Calculated properties

LiSi (lithium monosilicide) (space group I41/a, no. 88) / r²SCAN / density ρ 1.87 g/cm^3 / energy relative to competing phases -1 meV atom⁻¹ / cohesive energy per atom 3.33 eV/atom / density of states at the Fermi energy 0.01 per eV per atom; vs lab value: density = 1.852 g/cm³
ZnZrN2 (space group Pna21, no. 33) / r²SCAN / density ρ 5.66 g/cm^3 / energy relative to competing phases 59 meV atom⁻¹ / cohesive energy per atom 5.25 eV/atom